At the r²SCAN+rVV10 level, the ligand transfer O* + CF4 → O-CF3* + F*, which hands F to a top Mo atom (originally bonded to 6 O) on bare α-MoO3(010) (1.29 nm² cell) (remark: the slab may be too thin) shows an interatomic F-Mo distance in the activated complex (bond made by the reaction) of 2.07 angstrom, an interatomic C-O distance in the activated complex (bond made by the reaction) of 2.22 angstrom, a C-F separation at the saddle point (bond broken in the reaction) of 2.18 angstrom and a lower bound on the magnitude of the transition-state imaginary frequency of 320 cm^-1.